Simulation summary

## scandium oxide (Pbca), +3.6% biaxial strain in the (100) plane, other dimensions held
HSE06 results
CBM effective mass: 2.64 m_e